Computed values

BLYP predicts that Ti5Hf3N8 (P-4m2) (remark: doubtful: it includes the strain energy of another functional's geometry) has a ΔE relative to the Pmmm configuration of -2.444 meV/atom.